Formula  Symmetry  System  Functional  Remark  Result  experiment
intermetallic MoAl₂  No. 225  -  AM05  -  electronic density of states near the Fermi level (within about 0.2 eV) 1.273 states/eV per atom; avg. Fermi velocity vF 3.342 10⁵ m/s; largest single-site spin moment (m_max) 0.000 Bohr magnetons  -
In₂GaSb₃ (indium gallium antimonide)  No. 44  -  PBE+D3(BJ)  -  ΔEf -0.08 eV per atom  -
Sn2CSi5  Cmm2  -2.25% uniaxial strain along [010]  DFT-r2SCAN  -  energy difference ΔE with respect to the unstrained lattice 4.911 meV per atom; applied uniaxial stress (σ > 0 for tension) -3.440 GPa  -
Ta₂NbP₃ (tantalum niobium phosphide)  No. 38  -  SevenNet-0 (machine-learned potential)  -  lowest Γ-point phonon frequency excluding acoustic modes (imaginary reported as negative) 70.14 1/cm  -
MgCdZn₂O₄ (magnesium cadmium zinc oxide)  No. 160  +2.25% biaxial strain in the (11-20) plane  DFT-PBEsol  -  energy difference ΔE with respect to the unstrained lattice 7.451 meV per atom; average in-plane normal stress (+ tensile, − compressive) 4.523 GPa  -
GeSi₅N₈  No. 166  -2% biaxial strain in the (0001) plane  HSE06@PBE  -  calculated bandgap 3.97 eV  -
In₃GaTe₂Se₂  No. 156  -2.4% biaxial strain in the (0001) plane  PBE+D3(BJ)  -  energy difference ΔE with respect to the unstrained lattice 7.878 meV per atom; average in-plane normal stress (+ tensile, − compressive) -1.772 GPa  -
Sr₂IrO₄ (strontium iridium oxide)  No. 139  on the lattice of Sr2HfO4  MS2  -  total magnetic moment per atom 0.16 μB per atom  unstrained Sr2IrO4 (K2NiF4 type): saturation moment per atom 0.02 μB (in a saturating field, weak ferromagnetism of canted antiferromagnet, isothermal magnetisation)
Hf₅Al₂C₃ (hafnium aluminum carbide)  No. 166  -  DFT-PBE  -  mean atomic volume 15.9 Å³ per atom  -
intermetallic Mg₃Mn₄Al₂  No. 2  -  DFT-PBE  -  ΔEf 0.06 eV per atom  -
Bi2S3  -  sheet  DFT-PBE  -  IP 6.71 eV  -
intermetallic Fe₉Co₇  No. 221  -2.4% uniaxial strain along [110], other dimensions held  DFT-PBE  -  average nearest-neighbour interatomic distance 2.423 Å; smallest first-neighbour distance of iron 2.423 Å; maximum first-shell bond length around iron 2.464 Å  -
Ca₂VNbO₆ (calcium vanadium niobium oxide)  No. 123  -  DFT-r2SCAN  -  total magnetic moment per atom 0.18 μB per atom  -
WCo₂Ni₂Si₇ (tungsten cobalt nickel silicide)  No. 160  -  GFN1-xTB (tight binding)  doubtful: it relaxed to a cell whose proportions differ from the given one's by over 8%  mean atomic volume 15.5 Å³ per atom  -
Na₂H₈AsPO₁₀  No. 6  at 6 GPa  HSE06@PBE  -  calculated bandgap 6.72 eV  -
Ni₆OF₁₁  No. 38  -  DFT-r2SCAN  -  total magnetic moment per atom 0.06 μB per atom  -